compound & space group & functional & result \\
\hline
ordered Rb$_{0.5}$Na$_{0.5}$Mg$_{0.5}$Zn$_{0.5}$As & No. 25 & vdW-DF2 & calculated band gap 0.0 eV \\
ordered MgHf$_{0.5}$Ti$_{0.5}$Ag$_4$ & No. 71 & r2SCAN & density of states within about 0.4 eV of the Fermi level 0.405 states/eV per atom; highest zone-centre vibration of the computed cell 242.6 cm⁻¹; energy of mixing from MgTiAg4 and MgHfAg4 in the Cmmm structure 0.906 meV/atom \\